the first transition state in the aqueous oxidation of the Cd-Se bond of Cd(OH)(H2O)2-SeH (a cluster model of CdSe) by H2O2 (3 further explicit waters, etchant at 1 mol/L, multistep oxidation; at this point: Cd-O forms and 2 H transfers) was studied in ωB97M-V/SMD//B3LYP-D4, where its bond order (Wiberg) of the Cd–Se linkage to the departing fragment equals 0.41, its intrinsic atomic orbital (IAO) charge on the Cd center equals 1.46 e, its q_IAO(leaving Se) equals -0.71 e and its Wiberg bond index (WBI) for the incipient Cd–O bond equals 0.04.